H abstraction from CH$_3$CH$_2$OH* forming CH$_2$CH$_2$OH* and H* on Mo(110) functionalized with 2.3 acac per nm², 1.75 nm² cell, acac: acetylacetonate; harmonic transition-state theory on optB88-vdW//rev-vdW-DF2 (remark: the same calculation in rev-vdW-DF2 missed its lab check on clean surfaces' barriers; the layer has a lower arrangement that the search missed); log10 of the forward rate constant in s⁻¹ at 200 °C: 4.3; log10 of the forward rate constant in s⁻¹ at 300 °C: 5.6; log10 of the forward rate constant in s⁻¹ at 400 °C: 6.5; log10 of the site-normalized backward rate constant in s⁻¹ at unit coverages, 300 °C: 5.5
SiO$_2$ on (1$\bar{1}$00) 4H-SiC, Si atom (bonded to 4 O at 1.58 to 1.80 Å; 2.6 Å from the defect's centre; 3.8 Å into the amorphous SiO2 from the interface) at an O vacancy (charge +2; 5.4 Å into the amorphous SiO2 from the interface) in a stack; r²SCAN ΔSCF on HSE06 geometries (remark: atoms' shifts narrowly missed their lab check; one small model of the interface; the frozen core made Si's shifts 12% too large in test molecules); XPS binding-energy shift of Si 2p from the same atom's defect-free value: 2.24 eV
Ga–As bond cleavage in GaCl$_2$(H$_2$O)-AsH$_2$ (a cluster model of GaAs) by HCl in aqueous solution, microsolvated by 3 additional H2O, c(preassociated etchant) = 1 mol/L, entering ligand first adds to the metal center; LC-ωPBE-D3(BJ)/SMD//B3LYP-D4 (remark: this method missed its lab check; includes the metal's uptake of water; the metal may hold too few waters); ΔG(IM2) relative to isolated reactants (bond unbroken, new metal-bound group other than H₂O, T = 25 °C): -11.9 kJ/mol
gaseous TeCl(OSiMe3), name: chloro(trimethylsiloxo)tellurium; CCSD(T)//ωB97X-D3(BJ) (remark: not checked against measurements); VIE: 8.27 eV; adiabatic ionisation potential (AIP): 7.98 eV; vertical electron affinity (VEA): 0.42 eV; AEA: 2.13 eV; negative-ion vertical detachment energy: 3.48 eV
a-SiO$_2$ with a surface fluorine concentration of 4.1 at./nm², etch step (*O)SiF3 + CHF3(g) → *OCHF2 + SiF4(g) (CHF3 breaking the last Si-O back bond; once the site has reacted with 2 HF), reacting Si initially has nearest neighbors F at 1.56, 1.57 and 1.57 Å and O at 1.60 Å and loses its bond to the one at 1.60 Å, 1.45 nm² cell; rev-vdW-DF2//r²SCAN+rVV10 (remark: not checked against measurements; a better way to the gas may need less; one patch of a glass that a learned potential made; one site of one small amorphous model; the surface is metastable, as it has a lower form); E$_{des}$ of the gaseous product: 0.21 eV
gaseous SbCl2(NEtMe), name: dichloro(ethylmethylamido)antimony; ωB97M-V//ωB97X-D3(BJ) (remark: the ion is at best metastable); positive-ion energy change on relaxing from the neutral's geometry: -0.61 eV
Rh(PF$_3$) on the (111) surface of rhodium precovered with 6.0 phosphorus atoms per nm², 1.01 nm² surface supercell; optB88-vdW//rev-vdW-DF2 (remark: the same calculation in rev-vdW-DF2 missed its lab check on clean surfaces); formation energy relative to Rh(s), HF(g), PH$_3$(g) and H$_2$(g): -2.86 eV
amorphous InGaZnO$_4$ with a low mass density of 4.75 g cm⁻³, O atom (bonded to 2 Ga and 1 Zn; to 1 Ga and 2 Zn without the defect; 2.46 Å from the defect) at an O vacancy holding one H (charge +1; as H on metal; the missing O was bonded to 2 In and 1 Ga; nearest metals Ga at 1.7 Å, In at 2.2 Å, In at 2.3 Å, Ga at 3.0 Å and Zn at 3.1 Å); HSE06 on r²SCAN geometries (remark: such values missed their lab check; a learned potential made the glass; the sign means little, as η is near 1); ¹⁷O quadrupolar coupling constant C_Q: -4.74 MHz
single indium vacancy near the interface of fully strained In$_{0.5}$Ga$_{0.5}$As on (001)-oriented InP, in InP, 6.7 Å from interface 1, bonded to 4 P atoms; DFT-HSE06 (remark: one site in one model; the defect moves or rebonds away from this site); M$_{tot}$ (spin) for charge state +2: 1 μ_B; minimum P–P distance across the vacancy (q = +2): 2.26 Å; max. Hirshfeld spin per atom (In, q = +2): 0.26 μ_B
Si(100)-(2×1) with one Si–OH and one Si–H on every dimer (same-side OH ordering along the row), reaction O-H* + O-Ta(NMe2)4* → (O)2Ta(NMe2)3* + HNMe2 (later ligand exchange; following O-H* + Ta(NMe2)5 → O-Ta(NMe2)4* + HNMe2; the grafted Ta is bonded to one O of the surface), 1.18 nm² surface cell; HSE06-D3(BJ)//r²SCAN+rVV10 (remark: its k-points omit Γ, so the gap may be too wide); calculated initial band gap E$_g$ of the thin slab with its surface states: 1.99 eV; slab HOMO energy vs. vacuum before reaction: -4.45 eV; slab LUMO energy relative to vacuum before the reaction step: -2.47 eV
amorphous In-Ga-O with In:Ga = 3:1, O atom (bonded to 3 In and 1 Ga; 3.88 Å from the defect) at interstitial H (charge -1; as a hydroxyl; nearest metals Ga at 2.7 Å, Ga at 2.7 Å, In at 2.8 Å, In at 2.8 Å and Ga at 3.2 Å); HSE06 on r²SCAN geometries (remark: such values missed their lab check; a learned potential made the glass; metals trap two of the electrons, and in HSE06 such forms are almost never as stable as charge +1; includes a lasting rearrangement of the glass); ¹⁷O quadrupolar coupling constant C_Q: 2.57 MHz
bare Ru(0001), ordered monolayer of the phosphonic acid C18H39O3P (R-PO(OH)2 → RPO3H* + ½ H2, R = octadecyl), 3.17 molecules per nm², 1 per cell; optB88-vdW on rev-vdW-DF2 geometries (remark: this kind of calculation missed its lab check; such changes were mostly too negative; noisy by about 0.05 eV); WF shift vs. uncoated substrate: -2.19 eV